DFT results

formula  space group  case  functional  result
trigonal BaCu2SnTe2Se2  #152  -  r²SCAN+rVV10  D_calc 5.71 g/cc; decomposition energy ΔEd (compound minus competing phases) 53 meV per atom; cohesive energy 3.78 eV atom⁻¹
MgHf4S8  F-43m  -  r²SCAN+rVV10  D_calc 5.83 g/cc; decomposition energy ΔEd (compound minus competing phases) 26 meV per atom; cohesive energy 5.85 eV atom⁻¹; N(EF) 0.46 per eV per atom
rhombohedral CaPt3O7  #148  -  r2SCAN meta-GGA  heat of formation -1.1 eV atom⁻¹
rhombohedral Ba6Sr2CaAl6O18  #166  temperature: 600  Boltzmann equation in PET-MAD, on a structure that the potential relaxed and DFT didn't  mean relative phonon linewidth at 600 K (BTE, machine-learning potential) 8.70 %